crystal; system; method; remark; log10 of the forward rate constant in site⁻¹ s⁻¹ at 200 °C and unit coverages; log10 of the forward rate constant in site⁻¹ s⁻¹ at 300 °C and unit coverages; log10 of the forward rate constant in site⁻¹ s⁻¹ at 400 °C and unit coverages; log10 kb (s⁻¹ per site, unit coverages) at 300 °C
the reaction Ir(EtCp)(cod)* + H* → Ir(cod)* + EtCpH* on Ir(100); EtCpH: 1-ethylcyclopentadiene, cod: 1,5-cyclooctadiene; harmonic transition-state theory on optB88-vdW//rev-vdW-DF2; "the same calculation in rev-vdW-DF2 missed its lab check on barriers; the path may rise further; only an estimate, as no saddle converged"; 8.0; 8.8; 9.3; -18.3